We ran r2SCAN+rVV10 on In₃Ir₂Li₃(11-20) surface [R3m] and found that its surface energy σ is 1.28 J/m2.
We ran DFT-r2SCAN on Mg₂BiO₄(210) surface [Fd-3m] and found that its surface energy σ is 1.06 J/m2.
When GaZn₃Cu₄(113) surface [P4/mmm] is calculated with DFT-r2SCAN, the surface energy σ is 1.35 J/m2.
We ran DFT-r2SCAN on the (11-20) surface of Sc6O [P-31m] and found that its surface energy σ is 1.30 J/m2.
We ran DFT-r2SCAN on kagome-staircase V₂Ni₃O₈(130) surface and found that its surface energy σ is 1.14 J/m2.
When Rh₃YC(110) surface [Pm-3m] is calculated with DFT-r2SCAN, the surface energy σ is 2.01 J/m2.
When Al₃Ag₇(031) surface [Amm2] is calculated with DFT-r2SCAN, the surface energy σ is 0.99 J/m2.
When the (310) surface of Bi2SiO5 [Cmc21] is calculated with r2SCAN+rVV10, the surface energy σ is 0.88 J/m2.
When Pb₃BaO₄(10-10) surface [P-62c] is calculated with DFT-r2SCAN, the surface energy σ is 0.38 J/m2.
We ran r2SCAN+U on LiCoPO₅H(110) surface [P-1] (no spin) and found that its surface energy σ is 1.14 J/m2.
We ran r2SCAN+U on spinel Cr₂HgO₄(100) surface (remark: may be polar) and found that its surface energy σ is 1.30 J/m2.
When Sc₂O(001) surface [I4₁/amd] is calculated with DFT-r2SCAN, the surface energy σ is 1.20 J/m2.
When the (0001) surface of BiAlTeO6 [P312] is calculated with DFT-r2SCAN (remark: may be polar), the surface energy σ is 2.36 J/m2.
When the (331) surface of Mg2Pd [Fd-3m] is calculated with DFT-r2SCAN, the surface energy σ is 1.11 J/m2.
When the (11-26) surface of Ti7Al6 [R-3m] is calculated with DFT-r2SCAN, the surface energy σ is 1.80 J/m2.
When Ag₂GeTeS₂(201) surface [Cc] is calculated with DFT-r2SCAN, the surface energy σ is 0.30 J/m2.